Computed values

When SnGe3O4 (space group #107) is calculated with rVV10, the formation energy per atom is -1.3 eV per atom.
When nickel(III) oxide (Ni2O3) (space group #167) is calculated with LDA (remark: doubtful: it includes the strain energy of another functional's geometry), the formation energy per atom is -1.0 eV per atom. Experiment gives Ni2O3 (phase not stated) a formation enthalpy of -489.5 kJ/mol.
When SnGe3Si2N8 (space group #6) is calculated with PET-MAD-S 1.6 (machine-learned potential), the formation energy per atom is -0.5 eV per atom.
When Sc4Au4Sn3Ge (space group #215) is calculated with SCAN, the formation energy per atom is -1.0 eV per atom.
We ran PBEsol on Sc3Al (space group #221) and found that its formation energy per atom is -0.3 eV per atom.
We ran PBEsol on CuPt-ordered In2AsSb (space group R3m) and found that its formation energy per atom is -0.1 eV per atom.
We ran PBE on Sn2GeSi (space group #160) (remark: doubtful: it includes the strain energy of another functional's geometry) and found that its formation energy per atom is 0.1 eV per atom.
We ran PBE on PbSnSSe (space group #156) (remark: doubtful: it includes the strain energy of another functional's geometry) and found that its formation energy per atom is -0.4 eV per atom.
When In4GaAs5 (space group #44) is calculated with MACE-MPA-0+D3(BJ) (machine-learned potential), the formation energy per atom is -0.2 eV per atom.
When an isolated sheet of Sn3S2Se4 (space group #12) (1 layer) is calculated with PET-OMat-S (machine-learned potential) (remark: doubtful: it includes the strain energy of another functional's geometry), the formation energy per atom is -0.4 eV per atom.
We ran PBEsol on NbMoC2 (space group P-3m1) and found that its formation energy per atom is -0.1 eV per atom.
When TiV3O8 (space group Immm) is calculated with PBEsol (remark: doubtful: it includes the strain energy of another functional's geometry), the formation energy per atom is -2.7 eV per atom.
When spinel cadmium gallate (space group #227) is calculated with TPSS (remark: doubtful: it includes the strain energy of another functional's geometry), the formation energy per atom is -1.7 eV per atom. Measurements on it find a formation enthalpy of -324.1 kcal/mol (298 K).
When Sn4S5TeSe2 (space group #8) is calculated with LDA, the formation energy per atom is -0.4 eV per atom.
We ran PBE on NbSb2O7F (space group #65) and found that its formation energy per atom is -1.7 eV per atom.
We ran r²SCAN on CaPbHfTiO6 (space group Pm) (remark: doubtful: it includes the strain energy of another functional's geometry) and found that its formation energy per atom is -3.1 eV per atom.
We ran PBEsol on K8TiPbO8 (space group #1) and found that its formation energy per atom is -1.7 eV per atom.
When Ba2YInSe5 (space group #36) is calculated with PET-MAD-S 1.6 (machine-learned potential), the formation energy per atom is -2.0 eV per atom.
We ran r2SCAN+D4 on rhombohedral zinc indium sulfide (space group #160) and found that its formation energy per atom is -0.8 eV per atom.
When Fe2CoNi (space group #123) is calculated with LDA (remark: doubtful: it includes the strain energy of another functional's geometry), the formation energy per atom is 0.1 eV per atom.
When PrNi2B2C (space group #139) is calculated with SevenNet-l3i5 (machine-learned potential), the formation energy per atom is -0.5 eV per atom.
We ran PBE+D3(BJ) on a sheet of Ga8Se7S (space group Cm) (1 layer) and found that its formation energy per atom is -0.5 eV per atom.
When TlGaSeTe (space group #156) is calculated with LDA (remark: doubtful: it includes the strain energy of another functional's geometry), the formation energy per atom is -0.2 eV per atom.
When Cu6PtNi (space group P-6m2) is calculated with PBEsol, the formation energy per atom is 0.0 eV per atom.